{"compound": "the gas-phase reaction Ga(hfac)3 + H2O → Ga(OH)(hfac)2 + Hhfac", "system": "hfac: hexafluoroacetylacetonato", "method": "transition-state theory on ωB97M-V//PBE0-D3(BJ)", "remark": "not checked against measurements; the saddle lies below the separated products; the barrier from the reactants' complex may be much higher", "log10 of the pseudo-first-order rate constant in s⁻¹ at 100 Pa of co-reactant and 200 °C": -5.9, "log10 of the pseudo-first-order rate constant in s⁻¹ at 100 Pa of co-reactant and 300 °C": -4.5, "log10 of the pseudo-first-order rate constant in s⁻¹ at 100 Pa of co-reactant and 400 °C": -3.5}
{"compound": "the 180° domain wall on (10-10) in wurtzite Ga0.500Sc0.500N", "system": "the zigzag inversion boundary IDB*, one random arrangement of 216 sites", "method": "r²SCAN+rVV10", "a_single-domain [Å]": 3.391, "single-domain lattice constant c [Å]": 5.057}
{"compound": "gaseous TiCl(NMe2)⁻", "system": "doublet, anion of: chloro(dimethylamido)titanium", "method": "ωB97M-V//ωB97X-D3(BJ)", "remark": "a ground state's spin is unsure", "ΔE_elec (quartet − doublet) [eV]": 0.24}
{"compound": "Cl in-diffusion at Si-terminated NiSi2(111)", "system": "2.0 Cl nm⁻², initial state: lowest-energy site ≤ 2.58 Å deep, final state: lowest-energy site 2.58–5.16 Å deep", "method": "RPBE on rescaled rev-vdW-DF2 geometries", "remark": "not checked against measurements; a host atom moved far off its site; metastable, as a structure with a displaced host atom lies over 1 eV lower; a whole plane shifted sideways, so it may depend on the slab's size", "overall energy barrier without zero-point correction [eV]": 1.01}